DFT results

| Crystal | Space group | System | Functional | Remark | Thermoelectric power (TEP) at 900 K with doping of 1e+18 per cubic centimetre [μV K⁻¹] | Thermoelectric power (TEP) at 900 K with doping of 1e+19 per cubic centimetre [μV K⁻¹] | Thermoelectric power (TEP) at 900 K with doping of 1e+20 per cubic centimetre [μV K⁻¹] | Thermoelectric power (TEP) at 900 K with doping of 1e+21 per cubic centimetre [μV K⁻¹] |
|---|---|---|---|---|---|---|---|---|
| BiInTe3 | P21/m | holes | HSE06 + spin-orbit coupling | - | -74 | -30 | 200 | 112 |
| CrFO$_{4}$Y | C2/m | holes | HSE06 + spin-orbit coupling | The holes are so heavy that they may hop rather than move in bands, which the calculation assumes | 830 | 632 | 433 | 232 |
| As$_{4}$Se$_{8}$Si | F$\bar{4}$3m | holes | r2SCAN + spin-orbit coupling | The undoped crystal's own electrons and holes change the coefficient by 10 μV/K or more up to 10¹⁸ per cm³ at 600 K and up to 10¹⁹ at 900 K, and the second set's often at heavier doping and lower temperature too. Those values, of which some even have their sign reversed, hang on the gap, and on giving electrons and holes the same relaxation time. r2SCAN usually makes a gap too narrow. HSE06 gives these bands a gap of 0.98 eV | -62 | 413 | 322 | 134 |
| Cl$_{3}$GeRb | P2$_{1}$/m | holes | r2SCAN + spin-orbit coupling | - | 789 | 590 | 392 | 192 |
| matlockite (PbClF) | P4/nmm | electrons | HSE06 + spin-orbit coupling | - | -586 | -390 | -217 | -128 |
| Cr$_{2}$H$_{6}$In$_{3}$KO$_{14}$ | R$\bar{3}$m | holes | r2SCAN + spin-orbit coupling | - | 714 | 516 | 319 | 138 |
| Be$_{2}$STe | I$\bar{4}$2d | electrons | r2SCAN + spin-orbit coupling | - | -614 | -417 | -226 | -79 |
| Be$_{2}$La$_{2}$O$_{5}$ | C2/c | electrons | HSE06 + spin-orbit coupling | - | -762 | -563 | -365 | -167 |